Computed values

Q: What does HISS give for Si replacing Zr in m-zirconia (N↑ − N↓ equivalent to 0 μB at q = 0 and 1 μB at q = -1, higher-lying local minimum at q = -1) (remark: from an extrapolated curve; such barriers missed their lab check, and real ones can be far lower)?
A: The classical electron capture barrier at charge 0 from the configuration coordinate diagram is 0.12 eV and the Marcus electron-capture barrier, q = 0 is 0.13 eV.

Task: estimate the HSE06 ΔSCF on r2SCAN+rVV10 geometries result for an Al atom (in AlCl2; bonded to 2 Cl, and to 2 O of the surface) of the adsorbed product of the step O-H* + AlCl3 → O-AlCl2* + HCl on hydroxylated (0001) surface of wurtzite ZnO with 5.6 bridging OH groups per nm² (at a coverage of 0.92/nm²) (remark: its lab check passed, but had no case like this; the slab has an unscreened polarization field; the slab's own field lowers the top's lines by roughly 0.2 eV against the substrate's; its calibration, in a metal, may not carry over; the product may have lower forms).
Answer: E<sub>B</sub>(Al 2p3/2) (adsorbate-free surface E<sub>vac</sub> = 0, calibrated to one experimental line) 77.43 eV

Q: What does r2SCAN ΔSCF on r2SCAN+rVV10 geometries give for a Cl atom (bonded to Al of the surface) of reacted SiH2Cl2 (split into ClH2Si (on Al) and Cl (on Al)) on bare Al(111) (coverage 0.91 per nm²) (remark: not checked against measurements; other products may be lower)?
A: The ΔBE(Cl 2p3/2) vs. Cl bonded to Si in SiH<sub>2</sub>Cl<sub>2</sub>(g) (adsorbate-free surface work function Φ added) is -4.13 eV, the ΔBE_initial(Cl 2p3/2) vs. Cl bonded to Si in SiH<sub>2</sub>Cl<sub>2</sub>(g), with Φ of the adsorbate-free surface added is -1.30 eV and the core-hole screening part of the Cl 2p3/2 CLS relative to Cl bonded to Si in an isolated SiH<sub>2</sub>Cl<sub>2</sub> molecule, with the pre-adsorption surface work function added to the binding energy is -2.83 eV.

Task: estimate the rev-vdW-DF2 result for the reaction Ni(iPr-amd)2* → Ni(CH3CH(CH2)NC(CH3)NCH(CH3)CH3)(iPr-amd)* + H* on Al/Ni-terminated NiAl(110) precovered with 21.9 Ni per nm² (1.64 nm² cell, iPr-amd: N,N'-diisopropylacetamidinate) (remark: the barrier may be far too high, as the path may not begin at the reactant's lowest pose).
Answer: r(C···H) of the scissile bond in the transition structure 1.57 Å, modulus of the imaginary harmonic frequency of the transition structure on a rigid slab 924 cm^-1, Bader charge on the adsorbate in the transition state (net) -0.25 e and change in forward activation energy on including zero-point energy -0.14 eV

Q: What does transition-state theory on r2SCAN+rVV10 give for the reaction Ru(tmm)(CO)3 → Ru(tmm)(CO)2* + CO (Ru(tmm)(CO)3 = tricarbonyl(trimethylenemethane)ruthenium) at a full inhibitor layer of butyltrihydroxysilane (bound by Si(nBu)(OH)3 + NH2* → SiC4H11O3* + NH3; 3.4 per nm²), less one molecule per cell, on non-crystalline Si<sub>3</sub>N<sub>4</sub> with 4.3 surface NH<sub>2</sub> and 4.3 surface NH per square nanometer (supercell area 1.16 nm², p<sub>gas</sub> = 10 Pa) (remark: not checked against measurements; its edge-sharing tetrahedra may be unusually reactive; one patch of a glass that a learned potential made; the reference layer relaxed to a lower form; the slab has a lower form; with estimated vibrations)?
A: The log10(net TOF / s⁻¹) at 150 °C, without competing reactions is -18.5, the log10(net TOF / s⁻¹) at 250 °C, without competing reactions is -15.0 and the log10(net TOF / s⁻¹) at 350 °C, without competing reactions is -12.6.

Task: estimate the r2SCAN result for an O atom (of a hydroxyl; neighbours Ga at 1.90 Å (which has 4 O), In at 2.25 Å (6 O); H at 0.988 Å; 0.99 Å from the defect) at interstitial H (charge -1; as a hydroxyl; nearest metals Ga at 2.4 Å, In at 2.6 Å, Ga at 2.7 Å, Zn at 2.8 Å and In at 3.3 Å) in amorphous InGaZnO4 (remark: not checked against measurements; a learned potential made the glass; it may ionize in a larger cell; metals trap two of the electrons, and in HSE06 such forms are almost never as stable as charge +1; without the cell's charged background, about 0.2 eV higher per unit of positive charge; with the core hole its sign may differ).
Answer: initial-state contribution to the O 1s binding energy shift from the average over O atoms in the defect-free film 0.88 eV and defect-induced initial-state shift in the O 1s binding energy of the same atom 0.77 eV

Q: What does a collision-limit estimate on PBE0-D3(BJ) give for the gas-phase reaction [InCl2(SH)]2 → 2 InCl2(SH) (remark: not checked against measurements)?
A: The common logarithm of an upper bound on the high-pressure-limit rate constant in s⁻¹ at 200 °C is 4.2, the common logarithm of an upper bound on the high-pressure-limit rate constant in s⁻¹ at 300 °C is 7.1 and the common logarithm of an upper bound on the high-pressure-limit rate constant in s⁻¹ at 400 °C is 9.0.

Q: What does ωB97M-V/SMD//B3LYP-D4 give for the wet-etch step in which aqueous OH⁻ breaks the SiH-Si dimer backbond of the H-capped Si9 cage cut from Si(100) (microsolvated by 3 extra waters, 1 mol/L etchant, associative route) (remark: this method missed its lab check)?
A: The Gibbs free energy of the product complex relative to the separated reactants at 25 °C is -66.0 kJ mol⁻¹.

Task: estimate the HISS result for trivalent Si center back-bonded to two Si atoms and one O atom near the interface of Si(001)/SiO<sub>2</sub>/HfO<sub>2</sub> (0.5 Å into the Si from interface 4, the lower (001) face of Si against SiO2, total charge +1, reaction: Si-H + H on an anion → bare Si + H2) (remark: one path at one site in one model; the reactants have a lower arrangement; the same calculation in HSE06 missed its lab check).
Answer: forward reaction barrier 1.06 eV and reaction energy 0.37 eV

Task: estimate the CCSD(T)//ωB97X-D3(BJ) result for the gas-phase dissociative electron attachment e⁻ + CH2FCN → CHFCN⁻ + H (parent molecule: fluoroacetonitrile) (remark: not checked against measurements).
Answer: thermochemical threshold E<sub>th</sub>(0 K) 2.39 eV

Task: estimate the r2SCAN on r2SCAN+rVV10 geometries result for a surface Mo atom (bonded to 10 Mo, and to O of the adsorbate; 1.2 Å below the adsorbate-free surface's top heavy atom) beside reacted Si(OEt)4 (split into C6H15O3Si (on Mo and O) and C2H5O (on Mo)) on Mo(110)-(2×1) with 0.5 ML of O in threefold hollow sites (at a coverage of 0.89/nm²) (remark: other products may be lower).
Answer: ground-state q<sub>Bader</sub>(Mo) 0.24 e and final-state Bader charge of Mo, including the core-hole charge -0.18 e

Q: What does ωB97X-D3(BJ) give for gaseous AsOF⁺ (doublet, cation of: fluorooxoarsenic)?
A: The R_As–O is 1.714 Å, the R_As–F is 1.667 Å and the angle between the As–F and As–O bonds is 96 deg.

Task: estimate the r2SCAN+rVV10 result for the band of the torsion of OH bonded to Si (mixed with the motion of the slab's own bonds; rock of CH3 bonded to Si; the lower in wavenumber of 2 such; one mode per cell) at the reacting site after the step O-H* + SiMe2(NMe2)2 → O-SiMe(NMe2)2* + CH4 on amorphous SiO<sub>2</sub> with 4.1 OH/nm² (cell covering 1.5 square nanometres) (remark: such values missed their lab check in r2SCAN+rVV10; one small patch, and a learned potential made the glass; the product may have lower forms; less sure, as it couples to atoms that were held).
Answer: band position (harmonic approximation) 789 cm^-1

Q: What does ωB97M-V//ωB97X-D3(BJ) give for the gas-phase dissociative electron attachment e⁻ + HfCp2Br2 → HfCpBr2⁻ + Cp (remark: not checked against measurements; a ground state's spin is unsure)?
A: The thermochemical threshold E<sub>th</sub>(0 K) is 3.20 eV.

Q: What does rev-vdW-DF2//r2SCAN+rVV10 give for the etch step *HfF2 + HF(g) → *HfF2-F + H (on 1 O) (HF splitting its H-F bond; once the site has reacted with 2 HF) on clean m-HfO<sub>2</sub>(001) (simulation cell with a 1.06 nm² cross-section parallel to the surface) (remark: not checked against measurements; a barrierless path may exist; a higher saddle may lie on the way; a lower path may exist; the product is barely a minimum; the saddle covers only a later part of the step; the saddle covers only part of the step; the saddle may be that of another motion; the surface is metastable, as it has a lower form)?
A: The activation barrier in the reverse direction is 0.01 eV.

Task: estimate the LC-ωPBE-D3(BJ)/SMD//B3LYP-D4 with no outer waters result for the aqueous conversion of [Co(C2H4O7P2)(H2O)4]²⁻ (octahedral, quartet, ligand bound by 2 phosphoryl O, protonated at alcohol O) to [Co(C2H4O7P2)(H2O)3]²⁻ (trigonal bipyramidal, quartet, ligand bound by 2 phosphoryl O, protonated at alcohol O) (balanced by liquid water; ligand, in any protonation state: 1-hydroxyethane-1,1-diphosphonate) (remark: not checked against measurements).
Answer: standard Gibbs energy change at 25 °C 7.1 kJ mol⁻¹

Task: estimate the rev-vdW-DF2 result for an ordered monolayer of the alcohol C8H18O (R-OH → RO* + ½ H2, R = octyl) on (111) face of bare copper (grafting density 4.55 molecules/nm², 1 per simulation cell).
Answer: number of gauche torsions along the tails, N<sub>g</sub> 0 per cell, average number of molecule–surface bonds 3 per molecule and mean bond length between adsorbate O and surface Cu 2.04 Å

Task: estimate the ωB97M-V//ωB97X-D3(BJ) result for formation of the NCO⁻ fragment ion from gas-phase SiH<sub>2</sub>(NCO)⁻ by neutral loss of SiH<sub>2</sub> (remark: not checked against measurements).
Answer: dissociation energy (T = 0 K) 2.33 eV

Q: What does transition-state theory on HSE06-D3(BJ)//r2SCAN+rVV10 give for tetrakis(dimethylamido)hafnium adsorbed on a full inhibitor layer of ethanol (bound by EtOH + OH* → C2H5O* + H2O; 5.4 per nm²) on amorphous Al2O3 with 7.2 OH per nm² (1.11 nm² cell) (remark: not checked against measurements; one patch of a glass that a learned potential made; the slab has a lower form; with estimated vibrations)?
A: The molecular desorption activation energy from the local Arrhenius slope at 250 °C is 0.69 eV, the log10 of the rate constant for non-dissociative desorption in s⁻¹ at 150 °C is 10.9 and the log10 of the rate constant for non-dissociative desorption in s⁻¹ at 250 °C is 12.5.

Task: estimate the HSE06+rVV10 on r2SCAN+rVV10 geometries result for single Mn adatom on a free-standing pristine 1H-MoSe<sub>2</sub> monolayer (remark: the same calculation in r2SCAN+rVV10 missed its lab check).
Answer: −ΔE<sub>ads</sub> at the most stable site, relative to the free atom 0.68 eV and transition-state energy relative to the isolated atom, for passage through the sheet 0.85 eV

Task: estimate the r2SCAN result for the recoil ejection of Cl from the surface of initially bare Si(100), with buckled dimers (p(2×2)), then modified (added Cl: 1.7 per nm²) (kick along the outward normal to the Cl atom, which has 1 Cl-Si bond to the surface and is outermost, 1.18 nm² cell at 0 K) (remark: on a coarse k-mesh that may miss the band edges).
Answer: calculated slab band gap before the recoil 0.63 eV

Q: What does transition-state theory on r2SCAN+rVV10 give for the reaction O-H* + MoOF4 → O-MoOF3* + HF on amorphous Ta<sub>2</sub>O<sub>5</sub> with 4.7 OH/nm² (supercell area 1.27 nm², p<sub>gas</sub> = 10 Pa) (remark: this method missed its lab check on sticking probabilities; a lower path may exist; a proton moves first, over the path's highest saddle; includes a surface proton's move; one patch of a glass that a learned potential made; the slab has a lower form; with estimated vibrations)?
A: The Arrhenius parameter E<sub>a</sub> for the rate constant from the adsorbed state at 250 °C is 0.39 eV, the log10 of the frequency factor for reaction of the adsorbed molecule in s⁻¹ at 250 °C is 12.2 and the base-10 logarithm of the unimolecular rate constant from the adsorbed state in s⁻¹ at 250 °C is 8.5.

Q: What does r2SCAN give for N on O's site in amorphous In-Ga-Zn oxide (In:Ga:Zn = 3:1:1) (at an O site originally bonded to Ga at 1.83 Å, In at 2.07 Å, In at 2.20 Å) (remark: a learned potential made the glass; not checked against measurements, and a related check on crystals missed; the RPA puts such levels lower in energy; one site in one model; in a larger cell the conduction band may take its electrons)?
A: The (+/-) level's depth below the conduction band minimum is 0.22 eV.

Q: What does r2SCAN + Landauer transport give for the a fault with a vector of about [0.25 -0.5 0.25], which began as the Al-rich antiphase boundary on (1 0 1) with displacement vector 1/2[1 -1 0] in L12 Al3Lu (remark: this method missed its lab check on pure metals' clean boundaries; it slid to another displacement vector as it relaxed)?
A: The resistance-area product is 0.778 fΩ m², the average reflection probability R is 30.7 % and the areal Landauer conductance is 0.3947 ×10¹⁵ S/m².